DFT results

* Cl-covered Al(100) at a coverage of 9.4 Cl atoms/nm², starting from the clean surface, reaction 1/2 Cl2(g) → Cl(surface), A = 1.27 nm² per surface cell: rev-vdW-DF2//r2SCAN+rVV10 (remark: r2SCAN+rVV10 missed its lab check; a rebuilt layer, which a real surface needn't reach) ΔE_r averaged over coverage from 0 to this value -2.22 eV, coverage-averaged reaction energy, 6.3 nm⁻² → this coverage -2.19 eV